Computed values

Bi2MnAlO6 (space group P4/mmm, tetragonal)
functional: DFT (PBEsol)
formation energy per atom: -1.75 eV atom⁻¹

Ca2Zr2S3O3 (space group Fmm2, orthorhombic)
functional: evGW0@r2SCAN
calculated minimum direct band gap: 2.983 eV